{"formula": "tetragonal TiNbIn2", "sg": "#123", "xc": "GGA-PBEsol", "density of states N(E) averaged over approximately EF ± 0.2 eV [states/eV per atom]": 0.556, "average electron speed at the Fermi level [10⁵ m/s]": 4.354, "Hill shear modulus [GPa]": 57.59, "modulus of elasticity (Hill average) [GPa]": 150.0, "elastic tensor component C11 [GPa]": 163.0, "elastic tensor component C12 [GPa]": 123.4}
{"formula": "cubic Zr6PdSb", "sg": "#200", "case": "using the Ti6PdSb cell parameters", "xc": "HSE06 hybrid DFT", "remark": "doubtful", "density of states N(E) averaged over approximately EF ± 0.2 eV [states/eV per atom]": 0.440}
{"formula": "monoclinic Ga3AlN2Sb2", "sg": "#8", "xc": "SCAN+rVV10", "remark": "doubtful", "density of states N(E) averaged over approximately EF ± 0.2 eV [states/eV per atom]": 0.166}
{"formula": "ω-Nb", "case": "uniaxial strain ∥ [1-100]: +1.5%", "xc": "GGA-PBEsol", "density of states N(E) averaged over approximately EF ± 0.2 eV [states/eV per atom]": 0.933, "average electron speed at the Fermi level [10⁵ m/s]": 4.519, "E(ε) − E(0) [meV atom⁻¹]": 1.944, "axial stress under uniaxial loading (tensile positive) [GPa]": 2.455}
{"formula": "monoclinic SnGe", "sg": "#12", "xc": "optB86b-vdW", "density of states N(E) averaged over approximately EF ± 0.2 eV [states/eV per atom]": 0.439, "average electron speed at the Fermi level [10⁵ m/s]": 9.768}
{"formula": "cubic ZnCd2", "sg": "#225", "xc": "mBEEF", "remark": "doubtful", "density of states N(E) averaged over approximately EF ± 0.2 eV [states/eV per atom]": 0.344, "average electron speed at the Fermi level [10⁵ m/s]": 13.06}
{"formula": "hexagonal LaNiGa", "sg": "#187", "xc": "HSE06 hybrid DFT", "density of states N(E) averaged over approximately EF ± 0.2 eV [states/eV per atom]": 0.606, "average electron speed at the Fermi level [10⁵ m/s]": 5.529}
{"formula": "hexagonal Pt2Ge", "sg": "#189", "case": "using the Ni2Ge cell parameters", "xc": "LAK", "density of states N(E) averaged over approximately EF ± 0.2 eV [states/eV per atom]": 0.159}
{"formula": "TiS2", "sg": "I41/amd", "xc": "r2SCAN meta-GGA", "density of states N(E) averaged over approximately EF ± 0.2 eV [states/eV per atom]": 0.101}
{"formula": "orthorhombic Hf2ZrIn3", "sg": "#65", "xc": "DFT-LDA", "density of states N(E) averaged over approximately EF ± 0.2 eV [states/eV per atom]": 0.676}
{"formula": "monoclinic TaW2Nb", "sg": "#6", "case": "using the TaW2Mo cell parameters", "xc": "r2SCAN meta-GGA", "density of states N(E) averaged over approximately EF ± 0.2 eV [states/eV per atom]": 0.680, "average electron speed at the Fermi level [10⁵ m/s]": 6.017, "orientationally averaged unscreened plasma frequency [eV]": 7.681, "direction-averaged resistivity scaling figure of merit (ρ0λ) [10⁻¹⁶ Ω m²]": 6.873}
{"formula": "monoclinic Ta5Cr", "sg": "#12", "case": "uniaxial strain ∥ [001]: -2%", "xc": "r2SCAN meta-GGA", "density of states N(E) averaged over approximately EF ± 0.2 eV [states/eV per atom]": 1.156, "E(ε) − E(0) [meV atom⁻¹]": 4.038, "axial stress under uniaxial loading (tensile positive) [GPa]": -3.735}